r²SCAN predicts that a Zn atom (with a share of the trapped electrons; neighbours O at 1.99, 2.03 and 2.12 Å; nearest metal Ga at 2.46 Å; 4.63 Å from the defect) at interstitial H (charge -1; as a hydroxyl; nearest metals In at 2.6 Å, In at 2.6 Å, Ga at 2.7 Å, Ga at 2.8 Å and In at 2.8 Å) in low-density non-crystalline InGaZnO$_{4}$ (mass density 5.24 g/cm³) (remark: such values missed their lab check; a learned potential made the glass; metals trap two of the electrons, and in HSE06 such forms are almost never as stable as charge +1) has a quadrupole coupling C_Q of ⁶⁷Zn of 21.4 MHz and a field-gradient asymmetry η of 0.38.